{"formula": "substrate-free Hf0.5Zr0.5O2 film 5 cation layers thick, cut parallel to the (-111) plane of the monoclinic P21/c crystal", "case": "interleaved Hf and Zr planes, both faces modified with 4 NH-for-O replacement(s) each per 44 Å² cell", "xc": "LDA on r²SCAN+rVV10 geometries", "remark": "not checked against measurements; sensitive to the arrangement of H", "absolute difference in E_vac between the top and bottom surfaces [eV]": 0.02}